DFT results

## a-SiO₂ with 4.1 surface OH sites per nm², etch step (*O)2SiF2 + CF4(g) → (*O)SiF3 + *OCF3 (CF4 breaking the Si-O back bond; once the site has reacted with 1 HF), Si center, neighbors before reaction F (1.57 Å), F (1.58 Å), O (1.60 Å) and O (1.61 Å), scission of the 1.61 Å bond, 1.45 nm² cell
HSE06-D3(BJ)//r²SCAN+rVV10 results
remark: not checked against measurements; one patch of a glass that a learned potential made; one site of one small amorphous model; the surface is metastable, as it has a lower form
adsorption energy before reaction (negative if bound): -0.20 eV
reaction energy (from the separated reactants to the product): -0.26 eV
reaction energy (from the separated reactants to the product, at the best site found): -0.44 eV

## clean Si(001)-(2×1) terraces separated by rebonded SB steps, reaction H2O(g) → OH* + H* (dissociative adsorption) at the two atoms of the upper terrace's last dimer (bare Si and bare Si), A = 4.73 nm² per surface cell
r²SCAN+rVV10 results
remark: not checked against measurements; the steps were kept buckled, though a level form with spins is lower in some methods
adsorption energy before reaction (negative if bound): -0.95 eV
reaction energy (from the separated reactants to the product): -2.60 eV